α-quartz SiO2 (0001) face, 9.7 geminal silanols per square nanometre, after adding 0.7 HF units per square nanometre, recoil ejection of SiF(OH) from the surface, centre-of-mass kick of 18.82 eV on SiF(OH) along the outward normal, anchored by 2 Si-O bonds, Si 3.17 Å under the highest atom, 1.44 nm² cell, 0 K, one trajectory, fragment defined as the kicked atoms plus attached ligands, excluding any that came off; r2SCAN molecular dynamics (remark: may be off, as the trajectory didn't conserve energy well); magnetic moment within the departing fragment's atomic spheres (at 138.2 fs): 0.00 μB; magnetic moment within the departing fragment's atomic spheres (at 175.55 fs): 0.00 μB; magnetic moment within the departing fragment's atomic spheres (at 218.84 fs): 0.00 μB; magnetic moment within the departing fragment's atomic spheres (at 251.13 fs): 0.00 μB; magnetic moment within the departing fragment's atomic spheres (at 281.71 fs): 0.00 μB
fluorinated m-HfO2(-111) (18.3 F/nm²), recoil ejection of HfF from the surface, collective outward surface-normal recoil of 22.25 eV on HfF with its co-shared ligands, 4 Hf-O, 3 Hf-F and 1 F-Hf substrate bonds, Hf 2.72 Å below the highest atom, 1.31 nm² cell, 0 K, one trajectory, ejecta = kicked atoms and ligands that came along, less those that separated; r2SCAN molecular dynamics (remark: may be off, as the trajectory didn't conserve energy well); magnetic moment within the departing fragment's atomic spheres (at 96.21 fs): 0.00 μB; magnetic moment within the departing fragment's atomic spheres (at 115.67 fs): 0.00 μB; magnetic moment within the departing fragment's atomic spheres (at 138.61 fs): 0.00 μB; magnetic moment within the departing fragment's atomic spheres (at 165.76 fs): 0.00 μB; magnetic moment within the departing fragment's atomic spheres (at 195.29 fs): 0.00 μB; magnetic moment within the departing fragment's atomic spheres (at 220.39 fs): 0.00 μB